Crystal  Symmetry  Functional  Remark  Result
hexagonal ScRu6P4  No. 187  AM05  -  density of states within about 0.4 eV of the Fermi energy 0.465 states/eV per atom
B2 RhAl  -  LDA  -  density of states within about 0.4 eV of the Fermi energy 0.324 states/eV per atom
orthorhombic V3CrW2  No. 38  LAK  -  density of states within about 0.4 eV of the Fermi energy 0.925 states/eV per atom
trigonal Hf2NbTe6  No. 162  r²SCAN+D3(BJ)  -  density of states within about 0.4 eV of the Fermi energy 0.511 states/eV per atom; highest zone-center phonon frequency of the computed cell 200.8 cm^-1; formation energy referenced to the P-3m1 phases of HfTe2 and NbTe2 36.7 meV atom⁻¹
orthorhombic Sn  No. 69  BEEF-vdW  -  density of states within about 0.4 eV of the Fermi energy 0.578 states/eV per atom; highest zone-center phonon frequency of the computed cell 70.00 cm^-1; direction-averaged Drude plasma frequency 10.51 eV; ρ × λ (directional average) 6.494 10⁻¹⁶ Ω m²
Ga2Al4N5As  Cm  r²SCAN  -  density of states within about 0.4 eV of the Fermi energy 0.031 states/eV per atom
tetragonal Sc6CoNi3Zn2  No. 107  r²SCAN  -  density of states within about 0.4 eV of the Fermi energy 0.636 states/eV per atom
tetragonal ordered In0.5Ga0.5Sb  No. 129  r²SCAN  -  density of states within about 0.4 eV of the Fermi energy 0.361 states/eV per atom
Pd3Ni3CuAu2In3  P-1  mBEEF  doubtful: the average over energy may be far from the value at the Fermi level itself, and can even change the other way  density of states within about 0.4 eV of the Fermi energy 0.418 states/eV per atom
Rh3Mg2In  P-3m1  WC  -  density of states within about 0.4 eV of the Fermi energy 0.521 states/eV per atom
SnGe3C8  P3m1  HSE06  -  density of states within about 0.4 eV of the Fermi energy 0.034 states/eV per atom
hexagonal Ta5VN6  No. 174  HSE06  doubtful  density of states within about 0.4 eV of the Fermi energy 0.087 states/eV per atom